hybrid DFT (HSE06) gives Mg substituting for Si paired with P substituting for C (Mg$_{Si}$–P$_{C}$) in 4H-SiC [P6$_{3}$mc] (4H polytype, charge +1, spin 1, on the quasi-cubic site of C and the quasi-cubic site of Si, about Cs symmetry, nucleus: Si with 4 C at 1.85 to 1.88 Å, 1.85 Å from the atom with the most spin, mean of 2 alike, the higher in isotropic coupling's size of 2 such) (remark: the isotropic part lacks core polarization) a ²⁹Si Fermi contact term of 15.9 MHz and a ²⁹Si anisotropic hyperfine parameter b (with A∥ = a + 2b) of -0.37 MHz.

LAK with a full core hole on r2SCAN geometries gives an O atom (neighbours Zn at 1.90 Å (which has 4 O), Zn at 1.92 Å (4 O), Zn at 1.96 Å (4 O), Zn at 2.34 Å (4 O); 2.35 Å from the defect) at an O vacancy (charge 0; the missing O was bonded to 1 Ga and 3 Zn; nearest metals Zn at 1.5 Å, Ga at 1.6 Å, Zn at 2.0 Å, Zn at 2.7 Å and Zn at 3.5 Å) in amorphous multicomponent oxide with In, Ga and Zn cations in a mole ratio of 1:3:6 (1 eV smearing, energy calibration from the experimental ZnO peak position) (remark: such values missed their lab check; a learned potential made the glass) an O K-edge absorption threshold (taken at a cross-section of 0.25 Mb) of 531.37 eV, a centroid energy of the O K-edge absorption spectrum between 528 and 548 eV of 538.50 eV, a 1st peak energy in O K-XANES (of 4 peaks) of 533.2 eV, an O K-edge absorption peak energy (2nd of 4 peaks) of 536.8 eV, a photon energy at the 3rd of 4 O K-edge absorption maxima of 542.8 eV and a location of the 4th of 4 maxima in the O K-edge absorption cross-section of 545.0 eV.

DFT (r2SCAN) predicts that an In atom (bonded to 5 O and 1 H; to 5 O without the defect; 2.08 Å from the defect) at interstitial H (charge -1; as H on metal; nearest metals In at 2.0 Å, In at 2.1 Å, In at 2.4 Å, In at 2.8 Å and In at 3.3 Å) in amorphous In$_{2}$O$_{3}$ (remark: not checked against measurements; a learned potential made the glass; usually not the lowest form at this charge; without the cell's charged background, about 0.2 eV higher per unit of positive charge; with the core hole its sign may differ) has an initial-state ΔBE(In 1s) vs. the In mean in the defect-free film of 0.05 eV and an In 1s binding energy shift without final-state effects, relative to the same atom in the absence of the defect of -0.20 eV.

r2SCAN with HSE06 band edges predicts that Ca substituting for Sc (Ca$_{Sc}$) in ordered Sc$_{0.125}$Al$_{0.875}$N [Cm] (ordered alloy, under the most favorable growth conditions for the defect, Δμ_Ca = -1.15 eV and Δμ_Sc = -3.33 eV relative to the elemental phases) (remark: the host itself is unstable; the chemical potentials are unsure; not checked against measurements) has a formation energy at the VBM for charge state -1 of 3.87 eV and an E$_{form}$ (E$_{F}$ at midgap) of 1.20 eV.

ωB97M-V//ωB97X-D3(BJ) gives the gas-phase dissociative electron attachment e⁻ + SbH2(OtBu) → SbH(OtBu)⁻ + H (remark: not checked against measurements) an E$_{th}$ (thermochemical, 0 K) of 1.43 eV.

DFT (r2SCAN) predicts that Si substituting for Al paired with Zr substituting for Al (Si$_{Al}$–Zr$_{Al}$) in alpha-Al$_{2}$O$_{3}$ [R$\bar{3}$c] (ground-state configuration in each charge state) (remark: not checked against measurements) has a defect relaxation volume for q = 0 of 17.1 Å^3, a dE_f/dε for biaxial strain in the (001) plane, tension positive, q = 0 of -490 meV/% and a dE_f/dε (uniaxial stress ∥ [100], tensile ε > 0, q = 0) of -173 meV/%.

optB88-vdW//rev-vdW-DF2 gives the reaction Hf(N(CH3)2)2CpN* → Hf(N(CH3)2)CpN* + N(CH3)2* on Hf/N-terminated HfN(100) (remark: this method puts whole depositions too far uphill) a ΔE$_{r}$ (each adsorbed species calculated separately) of -0.18 eV.

r2SCAN+rVV10 gives the reaction HF(g) → HF(surface, split or whole) on initially bare rutile GeO$_{2}$(110) surface at HF coverage of 5.6 nm⁻² (periodic surface cell, 1.07 nm² in area) (remark: not checked against measurements; sensitive to the slab's thickness) an integral reaction energy at this coverage, averaged from zero coverage of -1.68 eV and a mean energy change of the reaction on going from 3.7 nm⁻² to this coverage of -1.46 eV.

TASK on r2SCAN+rVV10 geometries gives a shorted capacitor of polar (Pca21) Hf0.5Zr0.5O2 (111) between Ru(0001) electrodes (6 cation planes thick, ordered alloy, hcp Ru strained to fit the film, abrupt single-domain model, polarization counted from cubic fluorite, with Mo in place of the metal of the electrode's first plane at its top interface, polarized away from the top interface) (remark: the same calculation in HSE06 missed its lab check) an electron barrier height for polarization directed away from the interface of 1.44 eV, a Schottky barrier for electrons Φ$_{Bn}$ (P toward the contact) of 2.42 eV, a hole barrier Φ$_{h}$ at the interface with negative bound polarization charge of 3.89 eV and a p-type SBH (polarization into the interface) of 2.91 eV.

HSE06+D3(BJ)//r2SCAN+rVV10 predicts that an isolated In atom adsorbed on the basal plane of single-layer 1T-ZrS$_{2}$ (remark: the same calculation in r2SCAN+rVV10 missed its lab check on metal adatoms; D3's coefficients switch near this geometry; the program warned about an electronic state; may depend on the cell and k-mesh) has an adatom adsorption energy E$_{ads}$ (gas-phase atom as zero, negative if bound) of -2.492 eV.

DFT (r2SCAN) predicts that Mn substituting for Ga paired with Si substituting for Ga (Mn$_{Ga}$–Si$_{Ga}$) in wurtzite GaN (charge +1, Cs symmetry, local vibrational mode: the 6th highest of 8, in a phonon gap) (remark: its lab check passed, but had no case like this) has a mode frequency (harmonic) of 396 cm-1 and a harmonic frequency with the defect's ²⁸Si replaced by ³⁰Si of 391 cm-1.

ωB97M-V/SMD//B3LYP-D4 with no outer waters predicts that the aqueous equilibrium [Ca(H2O)9]²⁺ + C10H12N2O8⁴⁻ ⇌ [Ca(C10H12N2O8)(H2O)2]²⁻ + 7 H2O (ligand, in any protonation state: ethylenediaminetetraacetate) (remark: this method missed its lab check; the method's mean absolute error on like measurements is 9.3 log units) has a base-10 logarithm of the binding constant K at 25 °C of 36.3 and a standard Gibbs free energy of reaction at 25 °C of -207.2 kJ mol⁻¹.

r2SCAN on r2SCAN+rVV10 geometries gives the reaction B-C + HBr → B-Br + H-C of one molecule with one B-C bond in amorphous SiBCN network in which 8% of the atoms are hydrogen (simulation cell Si$_{28}$B$_{24}$N$_{54}$C$_{8}$H$_{10}$) (one representative reaction site, r(B–C) = 1.57 Å, first shell of attacked B: 2 N + 1 C, of leaving C: 2 B + 2 Si, at 108°, 113° and 114° from the C–B bond) (remark: the same calculation in r2SCAN+rVV10 missed its lab check on reaction energies; the glass is a bond-switching model; this glass's gap and easiest reactions may be those of defects) an E(product) − E(empty glass) − E(free molecule) of 2.05 eV.

DFT (r2SCAN) predicts that Zn$_{2}$SnO$_{4}$ (P$_{4122}$) with 6.25% of the Zn sites occupied by Sb (1.5×10²¹ cm⁻³) (neutral dopants periodically arranged on sites of symmetry 2 with 4-fold oxygen coordination, undoped lattice constants from r2SCAN, SOC omitted) (remark: the same calculation in HSE06 missed its lab check) has an optical effective mass along the c axis (undoped host, rigid bands, same electron concentration) of 0.465 mₑ and a m$_{opt}$,⊥c (undoped host, RBA, matched electron concentration) of 0.474 mₑ.

hybrid DFT (HSE06) predicts that Li on Al's site in wurtzite AlN [P63mc] (net spin 1 μB at charge -1 and 0 μB at charge -2) has a mass-weighted atomic displacement between the relaxed -1 and -2 charge states of 1.16 amu^½ Å and a largest atom displacement on changing charge state, -1/-2 of 0.25 Å.

r2SCAN+rVV10 predicts that Be/Ti co-doped zinc-blende GaN (8.33% Be and 8.33% Ti, as fractions of cation sites) (stress-free, Ga$_{40}$Be$_{4}$Ti$_{4}$N$_{48}$ SQS supercell, one configuration) (remark: not checked against measurements) has a lattice constant a of 4.458 Å.

RPBE on rescaled rev-vdW-DF2 geometries predicts that the Hf_Mo defect 4.6 Å below the Mo(100) surface (remark: the same calculation in rev-vdW-DF2 missed its lab check on pure metals) has a substitutional energy of Hf at the Mo site (μ_Hf and μ_Mo from the pure solids) of 0.00 eV.

PBEsol on HSE06 geometries gives Sr on Hf's site next to interstitial Li in monoclinic HfO2 [P21/c] (charge 0, spin 1/2, about C1 symmetry, nucleus: Hf with 7 O at 1.96 to 2.26 Å, 2.26 Å from the atom with the most spin) (remark: this charge is never the stable one) an atomic spin population (Voronoi partitioning) of -0.009 electrons.

DFT-PBEsol gives the band of the bend of OH bonded to Ga and In (one mode per cell) at the reacting site before the step O-Si(SiCl3)Cl2* + H2O → O-Si(SiCl3)Cl(OH)* + HCl (earlier: Si2Cl6 binds at O-H and loses Cl as HCl; SiCl3 = trichlorosilyl) on amorphous InGaZnO4 with 6.9 OH per nm² (1.2 nm² cell) (remark: not checked against measurements; one small patch, and a learned potential made the glass) an infrared intensity per cell for polarization perpendicular to the surface of 0.3 km/mol.

DFT (r2SCAN) predicts that an O atom (bonded to 3 Ga; 3.66 Å from the defect) at an O vacancy holding one H (charge -1; as H on metal; the missing O was bonded to 3 Ga; nearest metals Ga at 1.9 Å, Ga at 1.9 Å, Ga at 2.0 Å, Ga at 2.6 Å and Ga at 3.2 Å) in amorphous Ga$_{2}$O$_{3}$ (remark: not checked against measurements; a learned potential made the glass; metals trap two of the electrons; without the cell's charged background, about 0.2 eV higher per unit of positive charge; with the core hole its sign may differ) has an initial-state ΔBE(O 1s) vs. the O mean in the defect-free film of -0.19 eV and an O 1s binding energy shift without final-state effects, relative to the same atom in the absence of the defect of -0.50 eV.

DFT (r2SCAN) predicts that interstitial N next to a vacancy of Ti in Ti5Si3 [P63/mcm] (vacancy on the 6g Ti site, in a hole beside the vacant site) (remark: not checked against measurements; a lower pair with a displaced host atom isn't counted; probably only metastable against splitting into two defects) has a formation energy relative to the most stable N site in the extreme Ti-rich limit, where a native defect has zero formation energy of 4.41 eV, a formation energy relative to the most stable N site in the extreme Si-rich limit, where a native defect has zero formation energy of 2.84 eV and a formation energy relative to the most stable N site, at the midpoint of the chemical potential range of 3.63 eV.

PBE0-D3(BJ)//ωB97X-D3(BJ) gives PtF$_{6}$ + Ga(CH$_{3}$)$_{3}$ → Pt(CH$_{3}$)F$_{5}$ + Ga(CH$_{3}$)$_{2}$F (gas-phase ligand exchange) (remark: not checked against measurements; a species has a lower, rearranged form; strong spin-orbit coupling is left out; a species is a high-lying triplet, not what would really form) an enthalpy change of the reaction at 298 K of -225.0 kJ mol⁻¹.

r2SCAN with semicore states predicts that the 24 In atoms in amorphous In-Zn-O with In:Zn = 1:2 (sample 3, generated by quenching, no defect introduced) (remark: such values missed their lab check, which had only other elements; a learned potential made the glass) has a mean abs(C_Q) of In-115 over all sites of 197 MHz, an average absolute nuclear quadrupole coupling constant (C_Q) of ¹¹⁵In for the 9 sites with 5-fold oxygen coordination of 229 MHz and an average absolute nuclear quadrupole coupling constant (C_Q) of ¹¹⁵In for the 14 sites with 6-fold oxygen coordination of 182 MHz.

rev-vdW-DF2 gives In_1 on monolayer MoSe$_{2}$ (without surface reaction) (remark: the same calculation in r2SCAN+rVV10 missed its lab check) an energy gain on adsorption of an isolated atom, E(slab) + E(free atom) − E(adatom/slab) of 1.17 eV.